{"formula": "In2Al2PAs3", "sg": "Cm", "case": "(010) surface, 4.1 Å film", "xc": "PBEsol", "surface energy [J m⁻²]": 0.58}
{"formula": "RhCo", "sg": "P-6m2", "case": "(11-20) surface, 6.5 Å film", "xc": "LDA", "density of states within about 0.2 eV of the Fermi energy [states/eV per atom]": 1.706, "spin polarization near the Fermi level [%]": -27.14, "largest atomic spin magnetic moment [Bohr magnetons]": 1.901}
{"formula": "W2Mo intermetallic", "sg": "Cmme", "xc": "PBE", "remark": "doubtful: it includes the strain energy of another functional's geometry", "ΔHf [eV/atom]": 0.02}
{"formula": "CsCl-type VFe (110)", "case": "8.0 Å thick film", "xc": "AM05", "density of states within about 0.2 eV of the Fermi energy [states/eV per atom]": 1.025, "spin polarization near the Fermi level [%]": 21.96, "largest atomic spin magnetic moment [Bohr magnetons]": 0.352}
{"formula": "Hf2Si (hafnium silicide)", "sg": "I4/mcm", "xc": "SCAN", "calculated band gap [eV]": 0.00}
{"formula": "Cd2ZnS2Se", "sg": "I-4m2", "xc": "PET-OMat-S (machine-learned potential)", "mean atomic volume [Å³/atom]": 25.2}
{"formula": "SnP2S6", "sg": "R3", "case": "freestanding sheet, number of layers: 1", "xc": "PBE+D3(BJ)", "ΔHf [eV/atom]": -0.33}
{"formula": "PtPdSi2 (platinum palladium silicide)", "sg": "P21/m", "case": "Ge_Si defect (site 1 of 2), (010) biaxial strain ε∥ = -3% (ordered-cell indexing), 1 of 16 sublattice sites", "xc": "PBEsol", "substitutional energy [eV]": 0.41}
{"formula": "InGaPAs (11-20)", "sg": "R3m", "case": "8.3 Å thick film", "xc": "PBE", "mean nearest-neighbor separation [Å]": 2.440, "slab thickness d between the centres of the outermost atoms [Å]": 6.804, "shortest interatomic distance [Å]": 2.345}
{"formula": "Cs2TiCl3Br3", "sg": "R3m", "case": "(11-20) surface, 11.1 Å film", "xc": "r2SCAN+rVV10", "surface energy [J m⁻²]": 0.20}
{"formula": "CdZn3O4 (cadmium zinc oxide)", "sg": "P3m1", "case": "neutral Zn_Cd defect (site 2 of 2), 48 atoms per supercell, pure elements as reference", "xc": "r2SCAN+D3(BJ)", "energy of formation [eV]": -1.20}
{"formula": "cassiterite (SnO2)", "case": "(100) face, 9.7 Å thick film", "xc": "PBE", "CBM depth below vacuum [eV]": 6.55, "expt.": "SnO2 (P42/mnm): electron affinity = 4.8 eV"}
{"formula": "Fe3Sn intermetallic", "sg": "Fm-3m", "case": "As_Sn defect, 1 out of 8", "xc": "PBEsol", "substitutional energy [eV]": -0.74}
{"formula": "Mg2ZnO3 (magnesium zinc oxide)", "sg": "Immm", "case": "(010) face, 4.3 Å thick film", "xc": "PBE", "CBM depth below vacuum [eV]": 2.83}
{"formula": "corderoite (Hg3S2Cl2)", "sg": "I213", "case": "As substituting for S, 1 in 8", "xc": "r2SCAN+D3(BJ)", "remark": "doubtful: it includes the strain energy of another functional's geometry", "substitutional energy [eV]": 1.60}
{"formula": "MgCuZnO3 (magnesium copper zinc oxide)", "sg": "P3m1", "case": "(11-20) face, 6.4 Å thick film", "xc": "PBEsol", "net magnetization [μB per atom]": 0.16}
{"formula": "In6SbAs2P3", "sg": "P31m", "case": "Fe substituting for In (next to 2 As, 1 P and 1 Sb), 1 in 18", "xc": "r2SCAN", "lattice parameter a [Å]": 7.388, "c [Å]": 7.032, "⟨d⟩ from the doped site to its 4 NNs [Å]": 2.460, "change in cell volume per atom [%]": -1.405}
{"formula": "W2GeSi3", "sg": "P4mm", "xc": "MACE-MPA-0 (machine-learned potential)", "frequency of the lowest Γ-point optical mode (negative values denote imaginary frequencies) [cm⁻¹]": 110.3}
{"formula": "LaPd2In intermetallic", "sg": "P63/mmc", "case": "Lu_La defect, 1 out of 8", "xc": "PBE", "density of states within about 0.4 eV of the Fermi energy [states/eV per atom]": 0.522}
{"formula": "Sc2Hf2Cu3Ag intermetallic", "sg": "I4mm", "xc": "revPBE", "density of states within about 0.4 eV of the Fermi energy [states/eV per atom]": 1.000}
{"formula": "marcasite-type NiSb2 (010)", "case": "12.8 Å thick film", "xc": "PBE", "mean nearest-neighbor separation [Å]": 2.528, "slab thickness d between the centres of the outermost atoms [Å]": 11.40, "shortest interatomic distance [Å]": 2.488}
{"formula": "Li2VAlO4 (lithium vanadium aluminum oxide)", "sg": "Pmmn", "xc": "r2SCAN+D3(BJ)-ATM", "net magnetization [μB per atom]": 0.25}
{"formula": "NbSiC2 (11-20)", "sg": "P63mc", "case": "6.4 Å thick film", "xc": "r2SCAN", "CBM depth below vacuum [eV]": 3.55}
{"formula": "InGaSe2 (indium gallium selenide)", "sg": "P-3m1", "case": "freestanding sheet, number of layers: 1", "xc": "PBE+D3(BJ)", "remark": "doubtful", "CBM depth below vacuum [eV]": 4.24}